formula  space group  case  theory  remark  E_vac − E_F [eV]
La4PdNi  P4/mcc  (101) face, 4.7 Å film  WC  -  1.98
SrGaBi  Pnma  (100) face, 12.5 Å film  vdW-DF3-opt1  -  4.04
Ca2Rh6B  Fm-3m  (111) face, 18.7 Å film  HSE06 hybrid DFT  -  3.86
Zr3Co2Ga4  C2/m  (010) face, 8.1 Å film  r2SCAN meta-GGA  -  4.22
Ba4Mg3  I4/mmm  (101) face, 4.2 Å film  GGA-PBEsol  -  2.47
MgHfNiCu  F-43m  (110) face, 6.6 Å film  r2SCAN meta-GGA  -  3.98
TiHg  -  (101) surface slab, about 14 Å thick  r2SCAN meta-GGA  doubtful  4.44
OsBiSe  P21/c  (100) surface, 12.0 Å film  r2SCAN meta-GGA  doubtful  4.52
clinocervantite (antimony(III,V) oxide)  -  (001) face, 9.1 Å film  r2SCAN meta-GGA  -  5.42
Zr3Ga5  Cmcm  (110) face, 11.0 Å film  r2SCAN meta-GGA  -  4.24
NiAg2Al4  I4mm  (100) face, 5.7 Å film  HSE06 hybrid DFT  doubtful: the cells may differ in a second way, such as a distortion that only some of them made, so their differences needn't come from the stated change  4.25
Rh2In3  P-3m1  (0001) face, 10.9 Å film  GGA-PBEsol  -  4.38